Calculated properties

Ba3Mg2Zn [P4/mmm] by PBEsol => average DOS within approximately ±0.2 eV of the Fermi level 0.867 states/eV per atom, GH 11.82 GPa, VRH Young's modulus 29.57 GPa, second-order elastic constant C11 27.66 GPa, second-order elastic constant C12 14.02 GPa, second-order elastic constant C13 16.80 GPa
β-As2Te3 [R-3m], Bi substituting for As, 1 in 14 by PBEsol+D3(BJ) => substitutional energy -0.21 eV
NiTi3 [Cmcm] by SevenNet-l3i5 (machine-learned potential) (remark: doubtful: it relaxed to a cell whose proportions differ from the given one's by over 8%) => formation enthalpy -0.19 eV atom⁻¹
Mo3S4Se4Sn [P3m1] by r2SCAN+rVV10 => lattice parameter a 3.336 Å, c 25.47 Å
(001)-oriented N4YZr4 surface [I4/m], 4.5 Å film by HISS => average DOS within approximately ±0.2 eV of the Fermi level 0.328 states/eV per atom
Al3FeSi2Y3 [P-62m] by HSE06 => average DOS within approximately ±0.4 eV of the Fermi level 0.249 states/eV per atom
HfS2Se2Ti [Pm], nanosheet, 2 layers by r2SCAN => E_vac − E_VBM 5.79 eV
Sc2Te3 [P21/m], (010) surface, 4.1 Å film by HSE12s => CBM depth below vacuum 4.04 eV
Hf2Se7TeTi2, neutral V_Se (site 3 of 7) in a sheet, 36-atom cell by HSE06 => E_vac − EF 4.99 eV
N4Si2Sn [Cc], neutral Li_i, 28-atom cell, from the pure elements by HSE06 (remark: doubtful: it includes the strain energy of another functional's geometry) => formation energy 1.79 eV
Al3Rh4Ti [P4/mmm], neutral Ti_Al (site 2 of 3), 32-atom cell by r2SCAN => mean radial displacement of the defect's first coordination shell (positive outward) -0.012 Å, greatest distance moved by any host atom 0.045 Å
D019 WCo3 [P63/mmc], Mo substituting for Co, 1 in 18 by r2SCAN => lattice parameter a 5.099 Å, c 4.135 Å, avg. dopant–NN distance (12 neighbors) 2.588 Å, volumetric strain based on volume per atom 2.415 %